At the PBEsol level, the band of the Mo-Cl stretch of Cl bonded to Mo (one mode per cell) at the reacting site after the step MoO2Cl2 → MoO2Cl* + Cl* on bare m-HfO2(-111) (1.3 nm² surface cell) (remark: not checked against measurements; the product may have lower forms) shows an absolute IR intensity A per cell (E-field perpendicular to the surface) of 39 km/mol.

According to PBEsol, tetragonal (P42/nmc) Hf0.5Zr0.5O2 with S on 3.12% of the anion sites (no applied stress, one SQS realization with cell contents Hf16Zr16O62S2) (remark: the same calculation in r2SCAN+rVV10 missed its lab check; the tetragonal cell is distorted, and is tetragonal only on average; the cell is held, and may deform if free; functionals disagree widely) has a mean static dielectric constant at fixed strain of 45.8, a minimum principal value of the static relative permittivity tensor at fixed strain of 20.6, an intermediate principal static dielectric constant at constant strain of 42.9 and a maximum principal static dielectric constant, strain-clamped of 73.9.

According to LAK on r2SCAN geometries, an O atom (bonded to 1 Ga and 2 Zn; to 2 Ga and 2 Zn without the defect; 2.38 Å from the defect) at an O vacancy (charge +2; the missing O was bonded to 1 In, 1 Ga and 1 Zn; nearest metals In at 2.4 Å, Zn at 2.5 Å, Ga at 3.0 Å, Ga at 3.4 Å and Zn at 3.8 Å) in InGaZnO4 in a low-density amorphous state at 4.75 g/cm³ (remark: such values missed their lab check; a learned potential made the glass; includes a lasting rearrangement of the glass) has a ¹⁷O C_Q of 4.23 MHz.

According to r2SCAN, the Σ3 (55-1)/(117)[1-10] asymmetric tilt grain boundary in fluorite NiSi2 has a radius of the largest interstitial hole, to the nearest nucleus of 2.46 angstrom.

According to r2SCAN ΔSCF on r2SCAN+rVV10 geometries, an O atom (in CO2; bonded to C, and to Si of the surface; accepting an H bond from O) of reacted CO2 (inserted into a surface Si-O bond) on amorphous SiO2 bearing 4.1 OH groups per square nanometer (θ = 0.69 nm⁻²) (remark: not checked against measurements; one small patch, and a learned potential made the glass; the surface is metastable, as it has a lower form; other products may be lower) has an O 1s core-level shift with respect to C-bound O in gaseous CO2 of -1.91 eV, an initial-state contribution to the oxygen 1s chemical shift from oxygen bonded to carbon in CO2 vapour of -0.07 eV and a final-state relaxation contribution to the O 1s chemical shift from oxygen bonded to carbon in the free CO2 molecule of -1.84 eV.

According to r2SCAN+rVV10, NH3 adsorbed on a free monolayer of WSe2 (coverage 0.66 per nm², intact) has a shortest adsorbate-surface N(ads)···Se(surf) contact (non-bonded) of 3.42 angstrom and a largest change in nitrogen-hydrogen bond length on adsorption of 0.001 angstrom.

At the PBE0-D3(BJ)//ωB97X-D3(BJ) level, the dissociation of (CF3CO)2O into CF3C(O)OC(O)CF2 and F in the gas phase (parent molecule: trifluoroacetic anhydride) (remark: not checked against measurements) shows a bond dissociation energy (BDE) at 0 K of 4.66 eV.

According to RPBE, an individual Ag atom on the (100) surface of Pd (remark: the same calculation in r2SCAN+rVV10 missed its lab check on barriers; the slab's magnetism may be an artefact) has a lowest hopping diffusion barrier of 0.404 eV.

At the LDA level, a 5-layer stack of MoS2 in AbA CaC AbA BcB CaC stacking (sites lettered from the bottom, anions in capitals) (remark: not checked against measurements) shows a lattice const. (fixed to the 1L value) of 3.120 angstrom, an electrostatic potential step Δφ across the slab (vacuum above minus below) of -165.0 mV and an out-of-plane 2D polarization (positive upward) of -1.461 pC/m.

According to transition-state theory on PBEsol with r2SCAN+rVV10's prefactor, a single Ru adatom on Au(111) (remark: the same calculation in r2SCAN+rVV10 missed its lab check on barriers) has a hopping rate per path in the easiest direction at 25 °C of 5.2e+10 s⁻¹ and a hopping rate per path in the easiest direction at 100 °C of 1.1e+11 s⁻¹.

At the r2SCAN + Boltzmann transport with a constant mean free path level, hexagonal InPtLu (P-62m) (after r2SCAN structural relaxation) (remark: this method missed its lab check; so anisotropic that a polycrystal's value can lie far from the mean) shows a Hall carrier concentration n_H at 295 K (from the magnitude of the mean R_H) of 1.60 ×10²² cm⁻³ and a μ_H(295 K) per nm of mean free path of 2.62 cm² V⁻¹ s⁻¹.

According to transition-state theory on optB88-vdW//r2SCAN+rVV10, the reaction C5H14NSi* + H2O → SiMe3(NMe2) + OH* at a full inhibitor layer of (dimethylamino)trimethylsilane (bound by SiMe3(NMe2) → SiC5H14N* + ½ H2; 2.0 per nm²) on clean Mo(110) (1.54 nm² periodic slab, gas held at 10 Pa) (remark: r2SCAN+rVV10 missed its lab check on layers' densities and losses; includes a rearrangement of the surface; the loss may only thin the layer) has a base-10 logarithm of the per-site net rate in s⁻¹ at 150 °C, assuming no competing reactions of 0.3, a base-10 logarithm of the per-site net rate in s⁻¹ at 250 °C, assuming no competing reactions of 0.5, a base-10 logarithm of the per-site net rate in s⁻¹ at 350 °C, assuming no competing reactions of 0.7 and a base-10 logarithm of the per-site net rate in s⁻¹ at 450 °C, assuming no competing reactions of 0.9.

At the HSE06 (partly with r2SCAN force constants) + T-matrix and Boltzmann transport level, substitutional Sn on the Zr site (Sn_{Zr}) in monoclinic zirconium dioxide (defect charge q = 0, n_def = 1 × 10^20 cm^-3, orientation-averaged) (remark: the same calculation in r2SCAN missed its lab check; the host's anharmonic force constants fit less well than usual) shows a lattice thermal conductivity (T = 300 K, boundary mean free path Λ_b = 20 nm) of 4.85 W m-1 K-1, a lattice thermal conductivity (T = 300 K, boundary mean free path Λ_b = 100 nm) of 7.03 W m-1 K-1 and a lattice thermal conductivity (T = 300 K, boundary mean free path Λ_b = 1000 nm) of 9.29 W m-1 K-1.

At the r2SCAN on r2SCAN+rVV10 geometries level, a Cl atom (bonded to In; Cl-In 2.45 Å) of intact adsorbed InCl3 on amorphous Al2O3 bearing 7.2 OH groups per square nanometer (θ = 0.90 nm⁻²) (remark: one small patch, and a learned potential made the glass; the surface is metastable, as it has a lower form; a bond of the surface opens) shows a ground-state partial charge on Cl from Bader analysis of -0.66 e, an atoms-in-molecules (AIM) charge on Cl with the core vacancy present and its charge counted of 0.04 e and a change in adsorbate Bader electron population from the ground state to the core-hole state (overestimates electron transfer) of 0.18.

According to DD-RSH-CAM, Sn on S's site in 1T-HfS2 (P-3m1) (remark: a charge may not be stable) has a charge-state transition level (0/-) referenced to the VBM of 1.87 eV, a charge-state transition level (0/-) under the CBM of 0.17 eV, a charge-state transition level (-/2-) referenced to the VBM of 1.98 eV and a charge-state transition level (-/2-) under the CBM of 0.06 eV.

At the r2SCAN level, a H interstitial neighboring a H interstitial (H_{i}–H_{i}) in 2H-tungsten disulphide (2H polytype, at the measured lattice, charge 0, C2h symmetry, local vibrational mode: the 4th highest of 5, mainly a rattling of the whole H2 molecule) shows a harmonic vibrational frequency of 657 cm^-1 and a harmonic frequency with both H atoms of the defect replaced by D of 497 cm^-1.

At the B2GP-PLYP-D3(BJ)//ωB97X-D3(BJ) level, the CF2CH2OH⁺ + F + 2e⁻ channel in electron ionization of gaseous CF3CH2OH (parent molecule: 2,2,2-trifluoroethanol) (remark: this method's mean absolute error is over its lab check's limit) shows a thermodynamic threshold (T = 0 K) of 13.20 eV.

At the rev-vdW-DF2 level, the reaction COH* → OH* + C* on Mo/N-terminated β-Mo2N(001) (remark: this method missed its lab check) shows an activation energy (E_a) relative to the adsorbed reactant state of 0.07 eV.

According to RPBE//rev-vdW-DF2, Nb(CH3O)* dissociation to Nb* + CH3O* over Si-terminated NbSi2(10-12) (remark: the surface itself rearranges; a much lower path may exist; an earlier saddle may be higher) has an activation energy (E_a) relative to the adsorbed reactant state of 1.45 eV.

According to RPBE//rev-vdW-DF2, the (012) orthorhombic dinickel silicide surface (Pnma) (outer planes as cut: Ni/Ni/Si/Si at depths of 0.0/0.1/0.3/0.5 Å, axes: 5.0 × 3.7 × 7.0 Å) (remark: not checked against measurements) has an E_vac − E_F of 4.64 eV. Experiment gives Ni2Si (Pnma) a work function of 4.94 eV.

According to r2SCAN on r2SCAN+rVV10 geometries, a surface Ni atom (bonded to 6 Al and 4 Ni, and to C of the adsorbate; level with the adsorbate-free surface's top heavy atom) beside reacted CO2 (split into O (on Al and Ni) and CO (on Ni)) on bare NiAl(110) (coverage 1.08 per nm²) (remark: other products may be lower) has a ground-state partial charge on Ni from Bader analysis of -1.23 e and an atoms-in-molecules (AIM) charge on Ni with the core vacancy present and its charge counted of -0.60 e.

According to PBE0-D3(BJ), the gas-phase reaction GeH3F → GeH2 + HF (remark: not checked against measurements) has a ΔH_298K for the reaction of 202.1 kJ mol⁻¹ and a molar reaction entropy Δ_rS_m at 298 K and 1 bar of 142 J/(mol K).

According to HSE06-D3(BJ)//r2SCAN+rVV10, the reaction O-H* + MoOCl4 → O-MoOCl3* + HCl on amorphous TiO2 surface bearing 4.1 OH groups per nm² (surface cell area 1.46 nm²) (remark: r2SCAN+rVV10 missed its lab check on barriers; a lower path may exist; one patch of a glass that a learned potential made) has a surface reaction barrier starting from the adsorbed state of 0.65 eV and a saddle-point energy relative to the isolated reactants of -0.70 eV.

According to PBEsol, the band of the scissor of GeH2 bonded to two Si (one mode per cell) at the reacting site before the step Cl* + H* → HCl(g) (with one atom from each of two neighbouring top atoms that aren't dimerised (GeH-Cl and GeH-H); each site atom also has an outer H) on otherwise H-covered Si(001)-2×1 (2.4 nm² cell) (remark: not checked against measurements; rough, from few k-points) has a per-cell infrared absorption intensity summed over x and y in the surface plane of 1.4 km/mol.

At the LDA on r2SCAN+rVV10 geometries level, a vacancy of O at the 180° domain wall on (010) in polar orthorhombic (Pca21) Hf0.5Zr0.5O2 (with the tetragonal pattern kept and the polar layers in register, cations ordered in planes that alternate along c, at +1% biaxial strain across the polar axis, charge +2, defect at (0.25, 0.75, 0.25) of the non-polar parent's cell, 3-fold O site, one defect per 53 Å² of wall, wall moving with oxygen staying in its cation tetrahedron) (remark: not checked against measurements) shows an activation energy for motion of an equal area of pristine domain wall of 0.138 eV.

According to rev-vdW-DF2, the reaction Zn(C2H5)2* → Zn(C2H5)* + C2H5* on Co(0001) (remark: this method missed its lab check; it probably has a faster way to split; no saddle, as the path falls straight to the products; a reactant or product has no intact minimum) has a barrier along the proposed path, relative to the gas-phase reactant of -1.26 eV.

At the HSE06 on r2SCAN geometries level, an In atom (neighbours O at 2.06, 2.13, 2.16, 2.20, 2.30 and 2.32 Å; nearest metal Ga at 3.04 Å; 4.37 Å from the defect) at an O vacancy (charge +1; the missing O was bonded to 1 In and 2 Ga; nearest metals Ga at 1.7 Å, In at 2.1 Å, Ga at 2.4 Å, Ga at 2.7 Å and Ga at 3.5 Å) in amorphous In-Ga-O with In:Ga = 3:1 (remark: a learned potential made the glass; this form is never the stable one in HSE06) shows a local s spin magnetization inside the PAW sphere of 0.003 electrons, a p contribution to the atom's net spin in its projector augmented-wave (PAW) sphere of 0.000 electrons and a d-projected spin population within the atomic PAW sphere of 0.000 electrons.

At the rev-vdW-DF2 level, the bond scission of adsorbed HCN that gives CH* and N* on copper (111) (remark: this method missed its lab check) shows an activation energy (E_a) relative to the adsorbed reactant state of 2.30 eV and an E_TS relative to the gas-phase reactant of 1.94 eV.

At the B2GP-PLYP-D3(BJ)//ωB97X-D3(BJ) level, the gas-phase dissociative ionization e⁻ + SnCl2(NMe3) → SnCl2 + NMe3⁺ + 2 e⁻ (remark: not checked against measurements) shows a thermodynamic threshold (T = 0 K) of 8.94 eV.

According to CCSD(T)//ωB97X-D3(BJ), the gas-phase ion-pair formation e⁻ + TeH(NMe2) → TeH⁻ + NMe2⁺ + e⁻ (remark: not checked against measurements; a ground state's spin is unsure; the ion is taken intact, though it has a lower isomer) has a thermodynamic threshold (T = 0 K) of 8.64 eV.

According to r2SCAN-D4//ωB97X-D3(BJ), the gas-phase dissociation CrCp2 → CrCp + Cp (remark: not checked against measurements) has a bond dissociation energy (BDE) at 0 K of 4.03 eV.

According to r2SCAN+rVV10 with HSE06 band edges, substitutional B on the Se site (B_{Se}) in 2H-molybdenum diselenide (at the chemical-potential limit giving the lowest formation energy, Δμ(B) = -0.07 eV, Δμ(Se) = -0.51 eV (elemental references)) (remark: not checked against measurements) has a formation energy in the 0 charge state with the Fermi level at the valence band maximum of 3.08 eV, a formation energy in the -1 charge state with the Fermi level at the valence band maximum of 3.38 eV and an energy of defect formation with the Fermi level at the gap centre of 2.68 eV.